Relaxed structures from a DFT study of SiCl3 adsorbed on Si-terminated Mo3Si(110) precovered with 14.8 F per nm²

They can include metastable forms and reference structures, such as a clean host or a free molecule. Learned potentials proposed many of the starting structures, and made any amorphous part.

A slab (Cl3F20Mo48Si25), relaxed in rev-vdW-DF2 with the first 32 atoms held:
96
Lattice="11.9807 0 0 -3.9936 11.2955 0 0 0 25" pbc="T T F"
Si 5.99 0 6
Si 9.984 1.412 6
Si 1.997 2.824 6
Si 5.99 4.236 6
Si -1.997 5.648 6
Si 1.997 7.06 6
Si 5.99 8.472 6
Si -1.997 9.884 6
Mo 0.499 0.706 6.865
Mo 3.494 0.706 6.865
Mo -0.499 3.53 6.865
Mo 8.486 3.53 6.865
Mo 4.493 6.354 6.865
Mo 7.488 6.354 6.865
Mo 0.499 9.178 6.865
Mo 3.494 9.178 6.865
Mo 7.987 0.706 7.729
Mo 5.99 2.118 7.729
Mo 3.994 3.53 7.729
Mo 1.997 4.942 7.729
Mo 0 6.354 7.729
Mo -1.997 7.766 7.729
Mo 7.987 9.178 7.729
Mo 5.99 10.589 7.729
Mo 1.498 2.118 8.594
Mo 10.483 2.118 8.594
Mo 6.489 4.942 8.594
Mo 9.485 4.942 8.594
Mo 2.496 7.766 8.594
Mo 5.491 7.766 8.594
Mo -1.498 10.589 8.594
Mo 1.498 10.589 8.594
Si 3.997 1.448 9.415
Si 7.98 2.817 9.413
Si 0.025 4.268 9.427
Si 3.994 5.649 9.441
Si 8.002 7.082 9.398
Si 0 8.46 9.444
Si 4.019 9.896 9.411
Si 7.981 11.279 9.41
Mo -1.465 6.402 10.302
Mo 9.444 0.648 10.399
Mo 6.538 0.797 10.401
Mo 5.449 3.501 10.407
Mo 2.548 3.604 10.376
Mo 1.465 6.301 10.439
Mo -2.511 9.14 10.382
Mo 6.527 9.264 10.405
Mo -0.016 2.112 11.024
Mo 2.008 9.257 11.037
Mo 2.003 0.707 11.116
Mo 9.976 3.525 11.096
Mo 7.965 4.952 11.105
Mo 5.994 6.427 11.075
Mo 3.968 7.771 11.13
Mo 0.081 10.641 11.065
Mo 4.347 1.997 11.994
Mo 7.629 2.306 11.984
Mo 3.608 5.056 12.028
Mo 8.422 7.605 11.952
Mo -0.486 7.822 11.964
Mo 4.373 10.404 11.984
Mo 7.607 10.784 11.99
Mo 0.377 4.762 12.086
Si 9.924 5.623 12.755
Si 1.734 2.648 12.877
Si 10.262 2.019 13.178
Si 5.923 7.998 13.154
Si 1.613 10.893 13.207
Si 6.709 4.766 13.302
Si 2.687 7.609 13.331
Si -1.73 10.726 13.293
F 1.024 7.628 13.623
F -1.192 9.162 13.619
F 8.704 1.575 13.729
F 3.293 3.035 13.656
F 5.096 4.764 13.743
F 5.583 9.589 13.696
F 10.824 0.537 13.76
F 5.315 1.19 13.789
F 7.545 8.111 13.847
F 3.225 10.959 13.765
F 6.883 3.179 13.873
F 2.924 6.047 13.923
F -3.268 10.339 13.869
F 1.157 2.141 14.308
F 10.599 2.847 14.507
F 5.361 7.268 14.473
F 1.07 10.142 14.511
F 2.823 0.156 14.601
F 7.343 5.474 14.602
F 3.095 8.431 14.638
Cl 0.436 5.009 14.683
Si -1.633 5.606 15.102
Cl -1.48 7.47 15.936
Cl 9.596 4.459 16.616

A slab (Cl3F20Mo48Si25), relaxed in rev-vdW-DF2 with the first 32 atoms held:
96
Lattice="11.9807 0 0 -3.9936 11.2955 0 0 0 25" pbc="T T F"
Si 5.99 0 6
Si 9.984 1.412 6
Si 1.997 2.824 6
Si 5.99 4.236 6
Si -1.997 5.648 6
Si 1.997 7.06 6
Si 5.99 8.472 6
Si -1.997 9.884 6
Mo 0.499 0.706 6.865
Mo 3.494 0.706 6.865
Mo -0.499 3.53 6.865
Mo 8.486 3.53 6.865
Mo 4.493 6.354 6.865
Mo 7.488 6.354 6.865
Mo 0.499 9.178 6.865
Mo 3.494 9.178 6.865
Mo 7.987 0.706 7.729
Mo 5.99 2.118 7.729
Mo 3.994 3.53 7.729
Mo 1.997 4.942 7.729
Mo 0 6.354 7.729
Mo -1.997 7.766 7.729
Mo 7.987 9.178 7.729
Mo 5.99 10.589 7.729
Mo 1.498 2.118 8.594
Mo 10.483 2.118 8.594
Mo 6.489 4.942 8.594
Mo 9.485 4.942 8.594
Mo 2.496 7.766 8.594
Mo 5.491 7.766 8.594
Mo -1.498 10.589 8.594
Mo 1.498 10.589 8.594
Si 4.002 1.447 9.401
Si 7.976 2.823 9.426
Si 0.008 4.247 9.423
Si 3.985 5.617 9.405
Si 7.976 7.078 9.445
Si -0.002 8.452 9.397
Si 3.998 9.901 9.408
Si 7.984 11.267 9.439
Mo -2.532 9.121 10.348
Mo 9.465 0.634 10.408
Mo 6.544 0.78 10.378
Mo 5.464 3.476 10.405
Mo 2.53 3.577 10.399
Mo 1.458 6.283 10.371
Mo -1.48 6.415 10.397
Mo 6.515 9.218 10.396
Mo 3.974 7.735 11.046
Mo 0.035 10.638 11.026
Mo 1.969 0.738 11.138
Mo -0.057 2.1 11.078
Mo 9.978 3.512 11.056
Mo 8.047 4.982 11.114
Mo 5.996 6.32 11.128
Mo 2.001 9.173 11.106
Mo -0.4 7.974 11.943
Mo 4.42 1.893 11.969
Mo 7.573 2.271 11.984
Mo 0.444 4.8 11.978
Mo 3.557 5.15 11.969
Mo 4.401 10.361 11.979
Mo 8.359 7.806 12.08
Mo 7.629 10.611 12.058
Si -1.695 10.05 12.746
Si 5.703 8.248 12.879
Si 2.053 7.606 13.145
Si 10.39 1.855 13.226
Si 6.153 4.925 13.234
Si 1.819 10.731 13.171
Si 1.831 2.009 13.322
Si 9.494 5.24 13.264
F 5.684 1.101 13.606
F 2.23 5.952 13.609
F 8.036 9.27 13.636
F 6.631 3.38 13.714
F 1.349 3.582 13.696
F -0.836 5.289 13.705
F 10.732 0.296 13.818
F 8.769 1.729 13.756
F 3.418 2.286 13.892
F 4.563 4.672 13.851
F 9.246 6.804 13.867
F 0.483 7.604 13.902
F 3.409 10.761 13.858
F 2.844 8.187 14.416
F -1.654 10.11 14.351
F 10.936 2.649 14.503
F 6.717 5.695 14.527
F 1.051 10.22 14.48
F 1.272 1.271 14.623
F 9.006 4.428 14.553
Si 5.837 8.273 15.404
Cl 5.203 10.112 16.064
Cl 7.691 8.014 16.241
Cl 4.619 6.869 16.282

A slab (Cl3F20Mo48Si25), relaxed in rev-vdW-DF2 with the first 32 atoms held:
96
Lattice="11.9807 0 0 -3.9936 11.2955 0 0 0 25" pbc="T T F"
Si 5.99 0 6
Si 9.984 1.412 6
Si 1.997 2.824 6
Si 5.99 4.236 6
Si -1.997 5.648 6
Si 1.997 7.06 6
Si 5.99 8.472 6
Si -1.997 9.884 6
Mo 0.499 0.706 6.865
Mo 3.494 0.706 6.865
Mo -0.499 3.53 6.865
Mo 8.486 3.53 6.865
Mo 4.493 6.354 6.865
Mo 7.488 6.354 6.865
Mo 0.499 9.178 6.865
Mo 3.494 9.178 6.865
Mo 7.987 0.706 7.729
Mo 5.99 2.118 7.729
Mo 3.994 3.53 7.729
Mo 1.997 4.942 7.729
Mo 0 6.354 7.729
Mo -1.997 7.766 7.729
Mo 7.987 9.178 7.729
Mo 5.99 10.589 7.729
Mo 1.498 2.118 8.594
Mo 10.483 2.118 8.594
Mo 6.489 4.942 8.594
Mo 9.485 4.942 8.594
Mo 2.496 7.766 8.594
Mo 5.491 7.766 8.594
Mo -1.498 10.589 8.594
Mo 1.498 10.589 8.594
Si 4.021 1.425 9.413
Si 7.994 2.804 9.421
Si 0.001 4.27 9.406
Si 3.997 5.65 9.422
Si 8.005 7.091 9.406
Si -0.025 8.466 9.414
Si 4.027 9.912 9.426
Si 7.986 11.284 9.443
Mo 6.538 9.228 10.321
Mo 9.443 0.666 10.434
Mo 6.534 0.785 10.368
Mo 5.471 3.487 10.396
Mo 2.56 3.611 10.393
Mo 1.461 6.308 10.391
Mo -1.451 6.436 10.405
Mo -2.527 9.14 10.414
Mo 0.065 2.151 11.021
Mo 8.008 4.936 11.012
Mo 1.991 9.182 11.009
Mo 2.025 0.821 11.081
Mo 9.998 3.519 11.123
Mo 6.014 6.35 11.137
Mo 3.98 7.767 11.123
Mo 0 10.6 11.132
Mo 4.443 1.954 11.992
Mo 7.551 2.268 12.024
Mo 0.392 4.785 11.967
Mo 3.611 5.12 11.986
Mo 8.375 7.566 12.046
Mo -0.357 7.956 12.004
Mo 7.541 10.67 11.955
Mo 4.337 10.438 12.079
Si 5.965 8.463 12.754
Si 9.819 5.401 12.863
Si 1.918 11.016 12.872
Si 1.791 2.271 13.237
Si 2.599 7.53 13.241
Si 10.262 2.312 13.322
Si -1.286 10.398 13.311
Si 6.24 5.171 13.357
F 10.853 0.768 13.633
F 5.845 1.361 13.632
F -2.941 10.426 13.602
F 6.902 3.687 13.724
F 1.343 3.845 13.708
F -0.636 5.758 13.673
F 1.008 7.686 13.735
F 3.382 2.516 13.829
F 2.605 5.914 13.773
F 8.72 2.018 13.928
F 4.703 4.661 13.857
F 8.589 7.765 13.938
F -1.102 8.831 13.895
F 9.132 5.102 14.294
F 1.643 10.338 14.319
F 1.203 1.585 14.556
F 10.877 3.041 14.606
F 3.246 8.106 14.587
Cl 4.547 10.611 14.63
F -0.806 11.181 14.62
F 6.609 5.97 14.691
Si 5.938 8.965 15.112
Cl 7.499 9.955 15.977
Cl 5.172 7.856 16.648

A slab (F20Mo48Si24), relaxed in rev-vdW-DF2 with the first 32 atoms held:
92
Lattice="11.9807 0 0 -3.9936 11.2955 0 0 0 25" pbc="T T F"
Si 5.99 0 6
Si 9.984 1.412 6
Si 1.997 2.824 6
Si 5.99 4.236 6
Si -1.997 5.648 6
Si 1.997 7.06 6
Si 5.99 8.472 6
Si -1.997 9.884 6
Mo 0.499 0.706 6.865
Mo 3.494 0.706 6.865
Mo -0.499 3.53 6.865
Mo 8.486 3.53 6.865
Mo 4.493 6.354 6.865
Mo 7.488 6.354 6.865
Mo 0.499 9.178 6.865
Mo 3.494 9.178 6.865
Mo 7.987 0.706 7.729
Mo 5.99 2.118 7.729
Mo 3.994 3.53 7.729
Mo 1.997 4.942 7.729
Mo 0 6.354 7.729
Mo -1.997 7.766 7.729
Mo 7.987 9.178 7.729
Mo 5.99 10.589 7.729
Mo 1.498 2.118 8.594
Mo 10.483 2.118 8.594
Mo 6.489 4.942 8.594
Mo 9.485 4.942 8.594
Mo 2.496 7.766 8.594
Mo 5.491 7.766 8.594
Mo -1.498 10.589 8.594
Mo 1.498 10.589 8.594
Si 0.005 0.009 9.443
Si 4.024 1.422 9.417
Si 7.98 2.814 9.413
Si -0.006 4.25 9.432
Si 3.981 5.638 9.412
Si 8.014 7.086 9.416
Si -0.027 8.475 9.421
Si 4.001 9.912 9.422
Mo 6.545 9.243 10.281
Mo 9.478 0.644 10.41
Mo 6.556 0.824 10.417
Mo 5.443 3.489 10.39
Mo 2.521 3.607 10.394
Mo 1.459 6.315 10.383
Mo -1.458 6.43 10.389
Mo -2.538 9.129 10.436
Mo 2.002 0.755 11.038
Mo 1.97 9.18 11.018
Mo 9.965 3.514 11.093
Mo 7.957 4.963 11.092
Mo 5.976 6.389 11.055
Mo 3.965 7.782 11.118
Mo 0.043 2.124 11.178
Mo -0.019 10.597 11.151
Mo 4.275 2.025 11.982
Mo 7.706 2.336 12.024
Mo 0.348 4.848 11.982
Mo 3.658 5.089 11.97
Mo -0.328 7.892 12.018
Mo 4.431 10.412 12.006
Mo 7.553 10.615 12.033
Mo 8.329 7.595 12.09
Si 5.99 8.508 12.643
Si 1.884 11.278 12.702
Si 9.824 5.358 12.855
Si 10.367 1.807 13.21
Si 1.411 2.493 13.288
Si 6.58 4.808 13.285
Si 2.953 7.534 13.406
Si -1.234 10.376 13.361
F -0.644 6.143 13.565
F 8.736 1.35 13.674
F 3.071 2.754 13.666
F 4.962 4.413 13.652
F -2.872 10.366 13.7
F 5.385 1.237 13.782
F 1.376 7.858 13.787
F 10.856 0.319 13.892
F 7.097 3.329 13.933
F 1.039 4.05 13.905
F 2.897 5.911 13.897
F 8.78 7.666 13.935
F -0.944 8.823 13.934
F 2.923 10.655 13.879
F 9.353 5.028 14.354
F 10.611 2.706 14.516
F 6.768 5.777 14.541
F 1.131 1.645 14.615
F -0.712 11.18 14.643
F 3.701 8.119 14.698
